We ran r2SCAN with spin–orbit coupling on free holes in In2CaSr2As4 (C2/m) (remark: The undoped crystal's own electrons and holes change the coefficient by 10 μV/K or more up to 10¹⁸ per cm³ at 600 K and up to 10¹⁹ at 900 K, and the second set's often at heavier doping and lower temperature too. Those values, of which some even have their sign reversed, hang on the gap, and on giving electrons and holes the same relaxation time. r2SCAN usually makes a gap too narrow. HSE06 gives these bands a gap of 0.73 eV) and found that its max. power factor/τ (Seebeck magnitude ≥ 100 μV/K, T = 600 K) is 20 ×10¹⁰ W/(m K² s).